Compound	Space group	Case	Theory	Remark	net spin moment [Bohr magnetons per atom]	observed
B2 NiMn(110) surface	Pm-3m	film 10.1 angstroms in thickness	vdW-DF2	-	2.16	-
B31 manganese phosphide(001) surface	-	film 11.7 angstroms in thickness	PBE	-	0.85	-
cubic MnAu2Al	Fm-3m	-	PBE	-	0.98	saturation moment per atom = 0.775 μB
MnWO4	P2/c	(001) surface, 7.5 Å film	PBE+U	-	0.83	-
tetragonal Ni2MnGa(100) surface	I4/mmm	film 5.6 angstroms in thickness	LDA	-	1.08	-
VSn3S8	P-3m1	sheet, 2 layers	PBE+D3(BJ)	-	0.08	-
B2 MnRh(110) surface	-	film 4.2 angstroms in thickness	PBEsol	-	2.01	-
monoclinic SbVSe4	P2/m	-	LDA	-	0.00	-
bcc Fe	Im-3m	(111) surface, 5.6 Å film	AM05	-	2.52	-
FeTaO4	P21/c	-	PBEsol	not the ground state	0.81	-
fct iron platinum(110) surface	-	film 5.7 angstroms in thickness	PBEsol	-	1.72	-
Co	Fm-3m	(111) surface, 8.0 Å film	PBEsol	-	1.64	-
trigonal manganese(III) chloride	P3212	-	r2SCAN+rVV10	not the ground state	1.00	-
cubic CoNi3Al4	Im-3m	-	PBEsol	-	0.10	-
tetragonal MnCuCdAl(110) surface	P4mm	film 4.0 angstroms in thickness	LDA	-	0.87	-
hexagonal CoAg	P-6m2	-	PBE	-	0.85	-